First-principles data

formula  space group  case  theory  remark  calculated direct band gap [eV]  observed
ZnLuAlS₄  I4̄, No. 82  -  DFT-PBEsol  -  2.805  -
As₂Te₃  Pnma, No. 62  -  LDA (VWN)  doubtful  0.445  As2Te3 (C2/m): band gap = 1.0 eV (298 K)
RbAlBiH  R3m, No. 160  -  DFT-HSE06  -  1.270  -
TaNbO₅  Pm, No. 6  at 2.5 GPa  r2SCAN+rVV10  -  2.946  -